DFT results

Formula, Case, Theory, Remark, Result
surface reaction cyclo[CCCHCHCHCH](a) → CCHCHCHCHC(a) on the Ru(0001) facet, -, RPBE//rev-vdW-DF2, -, activation barrier from the adsorbed reactant 0.83 eV
reaction MoCp(CO)2(NO)* → MoCp(CO)(NO)* + CO* on Mo(110) precovered with 1.7 (Cp) per nm², slab area 1.75 × 10⁻¹⁴ cm² per cell, optB88-vdW//rev-vdW-DF2, the same calculation in rev-vdW-DF2 missed its lab check on clean surfaces' barriers; an adsorbed state may be short-lived; it may split as it lands, activation barrier from the adsorbed reactant 0.49 eV
CH3CO* decomposition into CH3C* and O* on rhodium (111) precovered with 6.0 CH3C nm⁻², slab area 1.01 × 10⁻¹⁴ cm² per cell, r²SCAN+rVV10//rev-vdW-DF2, the same calculation in rev-vdW-DF2 missed its lab check on clean surfaces' barriers; the slab's lower magnetic state isn't used, "activation barrier from the adsorbed reactant 1.76 eV; reverse activation barrier from the separately adsorbed products 1.79 eV; energy of the transition state less that on the clean surface, both relative to the gas 0.66 eV"